Task: estimate the r2SCAN+rVV10 result for an isolated Cu adatom at the A step of stepped Al(111) (square microfacet).
Answer: distance to the nearest Al atom (at the step's foot) 2.40 Å and magnitude of its Hirshfeld spin moment (at the step's foot) 0.00 μB